Simulation summary

crystal, space group, case, functional, remark, "on-site magnetic moment of Rh in the -4 charge state, integrated over the PAW sphere [μB]"
Si2CN4, "Aea2, #41", Rh_C defect, r2SCAN, the spin is unsure, 0.47